Task: estimate the r²SCAN result for tetragonal ZrCr₂Al₄ (I4/mmm).
Answer: g(EF) 0.16 per eV per atom

Q: What does r²SCAN give for FePt4 (C2)?
A: The distance between the nearest iron and platinum atoms is 2.67 Å.